transition-state theory on optB88-vdW//r2SCAN+rVV10 (no better than guessing on published processes) run on bare Mo(110) versus amorphous SiO2 with 4.1 OH per nm², initial uptake of bis(acetylacetonato)dicarbonylruthenium with no inhibitor, precursor at 10 Pa (remark: r2SCAN+rVV10 missed its lab check on sticking probabilities; first steps on ideal surfaces, not a film's selectivity; one patch of a glass that a learned potential made; the limits are for a further step that takes 1 s or no time; the slab has a lower form; this approach missed its lab check on selectivity; uptake on Mo(110) may be too high; uptake on SiO2 is rough) finished: lower limit of log10 r_uptake(Mo(110)) − log10 r_uptake(SiO₂) at 150 °C = 0.0, upper limit of the common logarithm of the uptake rate on Mo(110) divided by that on SiO₂, 150 °C = 7.6